Calculated properties

La2Mo2O7 in #58 was studied in r²SCAN+U, where its calculated band gap equals 1.20 eV.
A configurationally random alloy of ZnS0.109Se0.891 in #216 was studied in HSE, where its calculated band gap equals 2.49 eV.
A configurationally random alloy of CdGeP1.5As0.5 in #122 was studied in HSE, where its calculated band gap equals 1.41 eV.
Within r²SCAN, HfTiN2 in #141 is found to have a calculated band gap of 0.00 eV.
V4As3 in C2/m was studied in r²SCAN, where its calculated band gap equals 0.00 eV.
A configurationally random alloy of Cd0.75Zn0.25Te in #186 was studied in HSE, where its calculated band gap equals 1.74 eV.
Within HSE, a configurationally random alloy of Ba4GeAs3P in #218 is found to have a calculated band gap of 1.49 eV.
Within HSE, a configurationally random alloy of Ga0.246In0.754P in #216 is found to have a calculated band gap of 1.66 eV.
A configurationally random alloy of GdGa0.125Al0.875O3 in #62 was studied in HSE, where its calculated band gap equals 6.95 eV.
Experiment gives SrBi2Ta2O9 (Cmc21) a band gap of 3.94 eV (photoconductivity). SrBi2Ta2O9 in Aea2 was studied in r²SCAN, where its calculated band gap equals 2.86 eV.
A configurationally random alloy of Ta0.25Nb0.75S2 in #194 was studied in HSE, where its calculated band gap equals 0.50 eV.
A random alloy of Gd0.25La1.75CuO4 in I4/mmm was studied in HSE, where its calculated band gap equals 2.26 eV.